Computed values

Crystal & Case & Method & Remark & ¹¹⁵In quadrupolar coupling constant C_Q [MHz] \\
\hline
low-density amorphous structure of InGaZnO₄ at 4.75 grams per cubic centimetre & In atom (bonded to 5 O at 2.09 to 2.24 Å), defect-free, quenched sample 2 & r2SCAN with semicore states & such values missed their lab check, which had only other elements; a learned potential made the glass & 90 \\